Calculated properties

GaLaSb₂ [C222₁, No. 20] by HSE06 => computed band gap with SOC 0.00 eV
La₃PTe₂ [C2/m, No. 12] by HSE06 => computed band gap with SOC 0.00 eV
Bi₃Se₆Sn [P2₁/m, No. 11] by HSE06 => computed band gap with SOC 0.00 eV
IrMoTiV [F4̄3m, No. 216] by r²SCAN => computed band gap with SOC 0.00 eV
HgRu₂Y₃ [P4/mmm, No. 123] by r²SCAN => computed band gap with SOC 0.00 eV
AuFePd [I4mm, No. 107] by r²SCAN => computed band gap with SOC 0.00 eV
La4PtPSe2 [P2/m] by r2SCAN+rVV10 => computed band gap with SOC 0.00 eV
BaIr₃Zn₂ [P6/mmm, No. 191] by r²SCAN => computed band gap with SOC 0.00 eV